Within r2SCAN meta-GGA, F at the (10-11)[1-210] symmetric tilt grain boundary in hcp Ru (substituting on the most open Ru site, one solute atom per 0.66 nm²) (remark: this method missed its lab check) is found to have a segregation energy from a substitutional site in bulk Ru (negative if bound) of -0.19 eV.